* Ru<sub>4</sub>CuPtAl<sub>6</sub> (C2/m): DFT-r2SCAN average distance from Pt to its 14 nearest neighbors 2.765 Å, average distance from Cu to its 14 nearest neighbors 2.759 Å